Within LDA, polar orthorhombic (Pca21) Hf0.5Zr0.5O2 with Ti on 6.25% of the cation sites (biaxially strained (-3%) (111) film, single Hf15Zr15Ti2O64 SQS, coherent polarization reversal by exchange of the polar and nonpolar spacer layers) (remark: not checked against measurements) is found to have a switching barrier of 32.9 meV per formula unit, an energy of the reversed state relative to the start, with the dopants left in place of -0.5 meV per formula unit and a spontaneous polarization (half the charge switched along c) of 63.7 μC/cm².
Within RPBE//rev-vdW-DF2, the reaction Ru(cyclo[CCHCHCHCH])* → Ru* + cyclo[CCHCHCHCH]* on Ru/Si-terminated CsCl-type RuSi(110) (remark: this method puts whole depositions too far uphill) is found to have a reaction energy (each species adsorbed separately) of 1.38 eV.
An O atom (bonded to 3 Ga; 3.46 Å from the defect) at an O vacancy holding one H (charge +1; as H on metal; the missing O was bonded to 2 In and 1 Ga; nearest metals Ga at 1.7 Å, In at 2.1 Å, In at 3.3 Å, In at 3.5 Å and Ga at 3.6 Å) in a-InGaZnO (In:Ga:Zn = 2:3:1) was studied in HSE06 on r²SCAN geometries (remark: such values missed their lab check; a learned potential made the glass), where its quadrupole coupling C_Q of ¹⁷O equals 5.79 MHz.
the gas-phase dissociation FeCpCl(CO)2⁺ → FeCpCl(CO)⁺ + CO was studied in ωB97M-V//ωB97X-D3(BJ) (remark: not checked against measurements), where its dissociation energy at 0 K equals 0.79 eV.
Within r2SCAN, interstitial B at the Σ7 (321)[-111] symmetric tilt grain boundary in CsCl-type RuAl (one solute per 1.00 nm² of boundary area) (remark: not checked against measurements; the host has moments that may be an artifact) is found to have a Rice-Wang change in the work of separation per solute atom (negative if embrittling) (solute at its most stable site on either fracture surface) of -0.21 eV, a change in the work of separation per area (solute at its most stable site on either fracture surface) of -0.03 J/m² and a free-surface segregation energy from an interstitial site in bulk RuAl (negative if bound) (solute at its most stable site on either fracture surface) of -1.69 eV.
A Si atom (bonded to 4 O at 1.58 to 1.80 Å; 5.6 Å from the defect's centre; 4.5 Å into the amorphous SiO2 from the interface) at an O vacancy with added H (charge +3; 0.4 Å into the amorphous InGaZnO4 from the interface) in a stack of amorphous SiO2 on amorphous InGaZnO4 (model 2) was studied in PBEsol ΔSCF on HSE06 geometries (remark: atoms' shifts narrowly missed their lab check; one small model of the interface; includes a wider rearrangement of the stack; atoms move off their sites; the passivant doesn't stay bonded at the defect; the frozen core made Si's shifts 12% too large in test molecules), where its core-level Si 2p binding-energy shift (relative to the same atom without the defect) equals 2.99 eV, its initial-state part of the Si 2p shift (relative to the same atom without the defect) equals 3.02 eV and its final-state (screening) part of the Si 2p shift (relative to the same atom without the defect) equals -0.03 eV.
A surface Hf atom (bonded to 6 O, and to O of the adsorbate; 3.2 Å below the adsorbate-free surface's top heavy atom) beside intact adsorbed EtCOOH on amorphous HfO2 surface at a coverage of 6.7 OH per nm² (0.84 nm⁻² coverage) was studied in r²SCAN ΔSCF on r²SCAN+rVV10 geometries (remark: its lab check passed, but had no case like this; one small patch, and a learned potential made the glass; its calibration, in a metal, may not carry over; less sure for a transition metal in a compound), where its core-level Hf 4f7/2 binding energy (from the vacuum level of the adsorbate-free surface, calibrated to one measured line) equals 20.91 eV.
adsorbed CCHCHCCO on Rh(211) was studied in rev-vdW-DF2 (remark: this method missed its lab check), where its formation energy (against CH4(g), H2O(g) and H2(g)) equals 5.27 eV.
A Ga atom (neighbours O at 1.83, 1.93, 1.93, 2.00 and 2.09 Å; nearest metal In at 3.06 Å; 4.19 Å from the defect) at interstitial H (charge 0; as H on metal; nearest metals Zn at 1.7 Å, Ga at 1.9 Å, In at 2.9 Å, Ga at 3.1 Å and In at 3.1 Å) in amorphous In-Ga-Zn oxide (In:Ga:Zn = 2:2:1) was studied in LAK on r²SCAN geometries (remark: a learned potential made the glass; the structure isn't a minimum in HSE06; the isotropic part lacks core polarization; this form is never the stable one in HSE06), where its isotropic ⁶⁹Ga hyperfine coupling equals -35.2 MHz, its principal ⁶⁹Ga hyperfine value (smallest in size) equals -33.5 MHz, its principal ⁶⁹Ga hyperfine value (middle in size) equals -35.7 MHz and its principal ⁶⁹Ga hyperfine value (largest in size) equals -36.2 MHz.
Within scalar-relativistic ωB97M-V, the isolated neutral Sr–Sr diatomic system (lowest-energy state found, with respect to the isolated atoms) (remark: not checked against measurements) is found to have an interaction energy (3.5 Å apart) of 0.546 eV, an interaction energy (3.75 Å apart) of 0.234 eV and an interaction energy (4 Å apart) of 0.057 eV.
Within optB88-vdW//rev-vdW-DF2, O* on Ir(111) with 2.9 pre-adsorbed PF3* per nm² (simulation cell of 1.03 nm² in the surface plane) (remark: the same calculation in rev-vdW-DF2 missed its lab check on clean surfaces) is found to have a formation energy (against H2O(g) and H2(g)) of 0.47 eV and a change in adsorption energy from the clean surface (positive if weaker) of 0.07 eV.
A Ga atom (bonded to 4 O at 1.83 to 1.87 Å) in low-density a-InGaZnO4 (ρ = 5.24 g/cm³) (quenched structure 2, no defects) was studied in r2SCAN (remark: such values missed their lab check; a learned potential made the glass), where its quadrupole coupling C_Q of ⁷¹Ga equals 11.9 MHz and its field-gradient asymmetry η equals 0.83.
Within ωB97M-V/SMD//B3LYP-D4, the first transition state in the aqueous oxidation of the Ge-Si bond of GeH(GeH3)(SiH3)-SiH3 (a cluster model of SiGe) by HO2⁻ (3 further explicit waters, etchant at 1 mol/L, multistep oxidation; at this point: Si-O forms) is found to have a Ge-Si Wiberg bond order (bond to the leaving group) of 0.98, an intrinsic atomic orbital charge on the central Ge of -0.07 e and an intrinsic atomic orbital charge on the leaving Si of 0.49 e.
Within ωB97M-V/SMD//B3LYP-D4, F⁻-induced cleavage of the Ge–O bond in a Ge(OH)3-OSiH3 cluster representing the oxide of SiGe in water (with 3 extra explicit water molecules and 1 M etchant, via an associative route) (remark: this method missed its lab check) is found to have a Gibbs energy barrier at 25 °C (largest rise from the reactants or any minimum reached first) of 54.3 kJ/mol, a log10 of the Eyring rate per bond in s⁻¹ (25 °C, 1 mol/L of etchant) of 3.3 and a log10 of the second-order Eyring rate constant per bond in L mol⁻¹ s⁻¹ (25 °C, dilute limit) of 3.3.
Within RPBE//r²SCAN+rVV10, the reaction Si-H* + SiH3(NiPr2) → Si-SiH3* + HNiPr2 (ligand exchange on a hydrogen-ended surface) on silicon (111) surface with one Si–H bond per top-layer atom (periodic cell with a 1.15 nm² cross section) (remark: not checked against measurements) is found to have an adsorption energy before reaction (negative if bound) of 0.35 eV, a reaction energy (from the separated reactants to the separated products) of -0.07 eV, a reaction energy (from the separated reactants to the adsorbed products, before desorption) of 0.29 eV and a desorption energy of the gaseous product of -0.36 eV.
Within ωB97M(2)//PBE0-D3(BJ), the gas-phase reaction AsH2(tBu) + H2O → AsH2(OH) + isobutane (remark: not checked against measurements) is found to have a reaction enthalpy at 298 K of 8.1 kJ/mol.
[NbO(OH)4(H2O)]⁻ + HF = [NbOF(OH)3(H2O)]⁻ + H2O (aqueous) was studied in PBE0-D3(BJ)/SMD//B3LYP-D4 with no outer waters (remark: not checked against measurements, and ωB97M-V/SMD's mean absolute error on binding constants is 8.1 log units), where its log10 of the equilibrium constant at 25 °C equals 11.3.
Within PBEsol ΔSCF on r²SCAN+rVV10 geometries, a C atom (in C3H5O2; bonded to 3 H and C) of reacted EtCOOH (split into C3H5O2 (on Zr) and H (on O)) on hydroxylated monoclinic ZrO2(-111) surface (4.5 bridging OH/nm²) (0.75 nm⁻² coverage) (remark: not checked against measurements; other products may be lower) is found to have a core-level C 1s binding-energy shift (relative to C bonded to 3 H and C in gaseous EtCOOH) of -1.42 eV.
Within optB86b-vdW on r²SCAN geometries, a cobalt interstitial in TaC (tantalum monocarbide) in Fm-3m, No. 225 (remark: not checked against measurements) is found to have a solution energy (against bulk Co) of 4.51 eV.
Within r²SCAN+rVV10//rev-vdW-DF2, bond scission in adsorbed CH3CCH3 yielding CH3CCH2* + H* on the Si/Ti-terminated (131) plane of the C54 polymorph of TiSi2 (Miller indices for a < b < c) (remark: the same calculation in rev-vdW-DF2 missed its lab check) is found to have an activation barrier from the adsorbed reactant of 0.66 eV.
Within harmonic transition-state theory on rev-vdW-DF2, N2(ads) → 2 N(ads) on Ni(111) (remark: this method missed its lab check on barriers) is found to have a log10 of the forward rate constant in s⁻¹ (200 °C) of -8.5, a log10 of the forward rate constant in s⁻¹ (300 °C) of -5.0, a log10 of the forward rate constant in s⁻¹ (400 °C) of -2.5, a log10 of the backward rate constant in s⁻¹ (300 °C, per site at unit coverages) of -3.3 and a log10 of the reaction probability per collision from the gas (300 °C) of -15.9.
Within RPBE at r²SCAN's lattice, a boron atom occupying a silicon lattice site complexed with a boron atom occupying a silicon lattice site in alpha-quartz silicon dioxide in P3_221, No. 154 (charge -1, C1 symmetry, local vibrational mode: the highest of 3, in a phonon gap) (remark: its lab check passed, but had no case like this) is found to have a harmonic wavenumber of 891 cm-1.
The reaction Ga* + 3 F* + iPrOH(g) → Ga vacancy + GaF2(OiPr)(g) + HF(g) at a top Ga atom (originally bonded to 3 F and 2 O) on fluorinated β-Ga2O3 (010) surface with an F coverage of 11.6 nm⁻² (lateral cell area of 1.37 nm²) was studied in RPBE//r²SCAN+rVV10 (remark: r2SCAN+rVV10 missed its lab check on which materials etch; the surface is metastable, as it has a lower form), where its overall reaction energy per atom removed equals 2.45 eV.
Within ωB97M-V without VV10//ωB97X-D3(BJ), gaseous SnH3(NiPr2) (name: (diisopropylamido)trihydridotin) (remark: not checked against measurements) is found to have a mean static electronic polarizability of 18.3 Å³.
the third transition state for cleavage of the Si–Ge bond in the SiGe cluster model SiH2(GeH3)-GeH3 by OH⁻ in aqueous solution (3 further explicit waters, etchant at 1 mol/L, associative path; at this point: H transfer) was studied in B3LYP-D4/C-PCM, where its Si-Ge distance (bond to the leaving group) equals 4.142 Å and its magnitude of the imaginary frequency equals 1321 cm-1.
Within RPBE, NiSi (nickel monosilicide) in Pnma, No. 62 (MnP-type, b < a < c, (010)[100] shear, all other stress components relaxed) (remark: not well converged with the k-mesh, so an early peak may not be real) is found to have a true shear stress (at 1.4% shear strain) of 1.66 GPa, a true shear stress (at 3.5% shear strain) of 4.09 GPa, a true shear stress (at 7% shear strain) of 7.84 GPa, a true shear stress (at 10.5% shear strain) of 10.9 GPa, a true shear stress (at 14% shear strain) of 13.1 GPa and a true shear stress (at 15.9% shear strain) of 13.5 GPa.
Within scalar-relativistic r²SCAN, a pair of neutral Be and Hg atoms in vacuum (in the lowest electronic state located) is found to have a highest occupied orbital energy (1.6 Å apart) of -4.25 eV, a highest occupied orbital energy (1.8 Å apart) of -4.37 eV, a highest occupied orbital energy (2 Å apart) of -4.52 eV, a highest occupied orbital energy (2.2 Å apart) of -4.68 eV, a highest occupied orbital energy (2.4 Å apart) of -4.85 eV and a highest occupied orbital energy (2.6 Å apart) of -5.02 eV.
The reaction N-H* + Hf(NMe2)4 → N-Hf(NMe2)3* + HNMe2 (Hf(NMe2)4 = tetrakis(dimethylamido)hafnium) at a full inhibitor layer of acetylacetone (enol) (bound by Hacac + NH2* → C5H7O2* + NH3; 3.4 per nm²), less one molecule per cell, on a-Si3N4 surface bearing 4.3 NH2 groups and 4.3 NH groups per nm² (1.16 nm² periodic slab, gas held at 10 Pa) was studied in transition-state theory on ωB97M-V//r²SCAN+rVV10 (remark: not checked against measurements; its edge-sharing tetrahedra may be unusually reactive; one patch of a glass that a learned potential made; the slab has a lower form; with estimated vibrations), where its log10 of the net rate per site in s⁻¹, ignoring competing reactions (150 °C) equals -19.3, its log10 of the net rate per site in s⁻¹, ignoring competing reactions (250 °C) equals -16.9 and its log10 of the net rate per site in s⁻¹, ignoring competing reactions (350 °C) equals -15.3.
Within PBE0-D3(BJ)//ωB97X-D3(BJ), the gas-phase dissociative ionization e⁻ + Mo(CO)3(CNMe) → Mo(CO)2(CNMe) + CO⁺ + 2 e⁻ (CNMe: methyl isocyanide) (remark: not checked against measurements) is found to have a thermochemical threshold energy at 0 K of 15.91 eV.
monoclinic (P21/c) HfO2 with V on 12.5% of the cation sites and N on 6.25% of the anion sites (stress-free, one quasi-random Hf28V4O60N4 cell) was studied in r²SCAN+rVV10, where its effective coordination number of V equals 3.5, its mean bond length of V equals 1.800 Å, its effective coordination number of Hf equals 6.6, its mean bond length of Hf equals 2.121 Å, its effective coordination number of O equals 3.3 and its mean bond length of O equals 2.103 Å.
a single O atom on freestanding graphene with one C monovacancy was studied in rev-vdW-DF2 on r²SCAN+rVV10 geometries (remark: barely checked against measurements), where its binding energy (at its deepest site, against the free atom, positive if bound) equals 7.89 eV, its energy relative to ½ O2 (at its deepest site) equals -4.83 eV and its energy relative to an adatom on the pristine sheet (at its deepest site) equals -5.71 eV.
Within optB88-vdW//r²SCAN+rVV10, the reaction MoCl5 → MoCl4* + Cl* at a full inhibitor layer of pinacolborane (bound by HBpin → BC6H12O2* + ½ H2; 2.6 per nm²) on bare (110) face of molybdenum (lateral cell area: 1.54 nm²) (remark: not checked against measurements; a product has no bond to the surface, and might desorb) is found to have a reaction energy (from the separated reactants to the adsorbed products) of -2.01 eV.